Computed values

vdW-DF2 predicts that monoclinic MgZnSi2N4 in Pc (-1.2% uniaxial deformation along [010]) has a mean electron effective mass of 0.35 electron masses.
GGA-PBEsol gives wurtzite CdS (shear strain of +4.5% between the [0001] and [1-100] directions) a mean electron effective mass of 0.12 electron masses. Experiment gives unstrained CdS (wurtzite, P63mc) an electron mass of 0.205 m_e (single crystal, exciton magneto-absorption).
PBE+D3(BJ) gives orthorhombic CsCdF2I in Pmmm (in the CsPbF2I lattice) a mean electron effective mass of 0.38 electron masses.
DFT-LDA predicts that In2SbI in P63mc has a mean electron effective mass of 0.38 electron masses.
GGA-PBEsol predicts that rhombohedral Pb2HfTiO6 in R3m has a mean electron effective mass of 1.14 electron masses.
r²SCAN predicts that Nb2O5 in P2/m (-3% uniaxial strain along [010], other dimensions held) (remark: doubtful) has a mean electron effective mass of 0.75 electron masses. Experimentally, Nb2O5 (α) has an electron mass of 4 m_e (oxygen-deficient, n-type, Seebeck effect).
PBE+U gives SnGeSi2O8 in Immm a mean electron effective mass of 0.26 electron masses.
GGA-PBEsol gives tetragonal MgCu2TiTe4 in I-4 (remark: doubtful) a mean electron effective mass of 0.71 electron masses.
GGA-PBEsol gives HfSiO4 in P2 (-0.75% uniaxial strain along [010]) a mean electron effective mass of 0.61 electron masses.
optB88-vdW gives Mg2Cd4Se3Te3 in P3m1 a mean electron effective mass of 0.09 electron masses.
PBE+D3(BJ) gives trigonal WMoS2Se2 in P3m1 (-3.6% (0001) biaxial strain) (remark: doubtful: the gap is so narrow that the bands may be inverted) a mean electron effective mass of 0.60 electron masses.
GGA-PBEsol gives akimotoite (MgSiO3) in R-3 a mean electron effective mass of 0.38 electron masses.